1. gas-phase reaction SeI → Se + I: r²SCAN-D4//PBE0-D3(BJ) (remark: spin-orbit coupling is treated only roughly) bond dissociation enthalpy at 298 K 204.3 kJ mol⁻¹